Computed values

Al3BN2P2 in P-4m2, +1.6% isotropic strain within the (001) plane | r²SCAN (remark: without LO-TO splitting) | top optical phonon: 713 cm⁻¹
LiRhTe2 in R-3m | HSE06 | lowest optical phonon at the zone centre (negative if imaginary): 74.30 cm⁻¹
Rb6OTe2 in Fm-3m | r2SCAN+D3(BJ)-ATM | mean electron mass: 0.32 electron masses
SeS2 in P1 | SCAN+rVV10 | calculated band gap: 1.77 eV